{"compound": "rhombohedral Li1 Pt1 Sr2", "space_group": "R3m", "method": "r²SCAN", "remark": "doubtful", "average electron speed at the Fermi level [10⁵ m/s]": 4.383}
{"compound": "hexagonal As1 Ba1 Pd1", "space_group": "P-6m2", "method": "GW (G₀W₀@PBEsol)", "average electron speed at the Fermi level [10⁵ m/s]": 4.384}
{"compound": "hexagonal Ga2 Pu1", "space_group": "P6/mmm", "method": "PBEsol", "average electron speed at the Fermi level [10⁵ m/s]": 1.391, "spin polarization around the Fermi energy [%]": 69.48, "maximum site-projected spin moment [Bohr magnetons]": 5.007}
{"compound": "tetragonal Ca1 In2 Sb1", "space_group": "P4/mmm", "method": "sX-LDA", "remark": "doubtful", "average electron speed at the Fermi level [10⁵ m/s]": 7.720}
{"compound": "tetragonal Os1 Pd1 Sc2", "space_group": "P4/mmm", "system": "cell parameters taken from Sc2OsNi", "method": "LDA", "remark": "doubtful", "average electron speed at the Fermi level [10⁵ m/s]": 5.633}
{"compound": "hexagonal Sc1 Se1", "space_group": "P6_3/mmc", "system": "cell parameters taken from ScTe", "method": "rev-vdW-DF2", "remark": "doubtful", "average electron speed at the Fermi level [10⁵ m/s]": 2.300}
{"compound": "Sr2CoGe", "space_group": "R3m", "method": "r2SCAN+rVV10", "remark": "doubtful", "average electron speed at the Fermi level [10⁵ m/s]": 2.997}
{"compound": "cubic Co1 Cu1 Ir1 W1", "space_group": "F-43m", "method": "r²SCAN", "average electron speed at the Fermi level [10⁵ m/s]": 3.108, "spin polarization around the Fermi energy [%]": 63.99}
{"compound": "WO2", "space_group": "Fm-3m", "method": "TM", "average electron speed at the Fermi level [10⁵ m/s]": 2.006}
{"compound": "orthorhombic Ce1 Ga1", "space_group": "Cmcm", "system": "-1% equibiaxial strain in (001)", "method": "PBEsol", "average electron speed at the Fermi level [10⁵ m/s]": 0.700, "spin polarization around the Fermi energy [%]": 72.16, "maximum site-projected spin moment [Bohr magnetons]": 0.583, "E_strain [meV per atom]": 1.675, "half-trace of the in-plane stress tensor (compression negative) [GPa]": -1.210}
{"compound": "anti-CdI2-type Ta2C", "system": "biaxially strained by -4.5% in the (10-10) plane, cell otherwise fixed", "method": "PBEsol", "remark": "doubtful", "average electron speed at the Fermi level [10⁵ m/s]": 3.971}
{"compound": "orthorhombic Co1 Fe1 Ni1 Pt1", "space_group": "Pmmm", "system": "+1% equibiaxial strain in (001)", "method": "LDA", "remark": "doubtful", "average electron speed at the Fermi level [10⁵ m/s]": 3.413}
{"compound": "ZnBi2", "space_group": "P-3m1", "system": "+3.6% shear strain between [1-100] and [0001]", "method": "HSE06", "average electron speed at the Fermi level [10⁵ m/s]": 8.273}
{"compound": "orthorhombic Cd1 Ga3", "space_group": "Cmmm", "system": "under uniaxial strain of -1% in the [010] direction", "method": "PBEsol", "remark": "doubtful", "average electron speed at the Fermi level [10⁵ m/s]": 12.06, "E_strain [meV per atom]": 0.131}
{"compound": "cubic Cu3 Mg1", "space_group": "Pm-3m", "system": "cell parameters taken from Cu3Ag", "method": "LDA", "remark": "doubtful", "average electron speed at the Fermi level [10⁵ m/s]": 10.57}
{"compound": "cubic Au1 Cu1 Hf1 In1", "space_group": "F-43m", "system": "cell parameters taken from HfPdCuIn", "method": "HSE06", "remark": "doubtful", "average electron speed at the Fermi level [10⁵ m/s]": 8.786}
{"compound": "trigonal Ir1 Ru1", "space_group": "P-3m1", "system": "biaxially strained by -3% in the (0001) plane, cell otherwise fixed", "method": "WC", "average electron speed at the Fermi level [10⁵ m/s]": 5.474}
{"compound": "cubic Cu1 Ir1 Ru1 Zn1", "space_group": "F-43m", "system": "cell parameters taken from FeIrCuZn", "method": "PBEsol", "average electron speed at the Fermi level [10⁵ m/s]": 2.390}
{"compound": "ErPt3", "space_group": "Pm-3m", "method": "OFR2", "average electron speed at the Fermi level [10⁵ m/s]": 3.920, "spin polarization around the Fermi energy [%]": -9.38, "maximum site-projected spin moment [Bohr magnetons]": 2.828}
{"compound": "tetragonal Hf2 Sn1", "space_group": "I4/mmm", "system": "-1.5% equibiaxial strain in (001)", "method": "LDA", "average electron speed at the Fermi level [10⁵ m/s]": 3.329}
{"compound": "LaYMgAl", "space_group": "P4mm", "system": "on the lattice of LaYAgAl", "method": "HSE06", "remark": "doubtful", "average electron speed at the Fermi level [10⁵ m/s]": 4.061}
{"compound": "B2 InP", "method": "HSE06", "average electron speed at the Fermi level [10⁵ m/s]": 10.05}
{"compound": "hexagonal Po1 Zr1", "space_group": "P6_3/mmc", "system": "under uniaxial strain of +0.5% in the [1-100] direction", "method": "r²SCAN", "remark": "doubtful", "average electron speed at the Fermi level [10⁵ m/s]": 3.560}
{"compound": "tetragonal Ni2 Rh1 W1", "space_group": "I4/mmm", "system": "-1.5% equibiaxial strain in (100)", "method": "r2SCAN+rVV10", "average electron speed at the Fermi level [10⁵ m/s]": 3.409}
{"compound": "trigonal Al1 Ga1 N1 Sb1", "space_group": "P3m1", "method": "LDA", "remark": "doubtful", "average electron speed at the Fermi level [10⁵ m/s]": 5.730}
{"compound": "cubic Ca1 Mg1", "space_group": "Pm-3m", "method": "BLYP", "remark": "doubtful", "average electron speed at the Fermi level [10⁵ m/s]": 5.314, "ν_VRH": 0.243}
{"compound": "tetragonal Si1 Ti1", "space_group": "P4/mmm", "system": "cell parameters taken from TiAl", "method": "PBEsol", "average electron speed at the Fermi level [10⁵ m/s]": 4.448, "elastic constant C11 [GPa]": 181.8, "elastic constant C12 [GPa]": 10.95, "elastic constant C13 [GPa]": 57.57, "elastic constant C33 [GPa]": 162.4, "elastic constant C44 [GPa]": 42.99}
{"compound": "ScWB2", "space_group": "Amm2", "system": "on the lattice of TiWB2", "method": "v2-sregTM", "remark": "doubtful", "average electron speed at the Fermi level [10⁵ m/s]": 5.189}
{"compound": "NbPt", "space_group": "P4/nmm", "system": "on the lattice of NbCu", "method": "SCAN", "remark": "doubtful", "average electron speed at the Fermi level [10⁵ m/s]": 4.943}
{"compound": "tetragonal Ga1 Ni3", "space_group": "I4/mmm", "system": "under uniaxial strain of +1.5% in the [110] direction", "method": "r2SCAN+rVV10+SOC", "average electron speed at the Fermi level [10⁵ m/s]": 1.800}
{"compound": "tetragonal Hf1 Te1", "space_group": "P4/nmm", "system": "biaxially strained by +3.6% in the (001) plane, cell otherwise fixed", "method": "r2SCAN+D3(BJ)", "remark": "doubtful", "average electron speed at the Fermi level [10⁵ m/s]": 2.728}
{"compound": "cubic Bi1 Y1", "space_group": "Pm-3m", "method": "LDA", "remark": "doubtful", "average electron speed at the Fermi level [10⁵ m/s]": 3.420}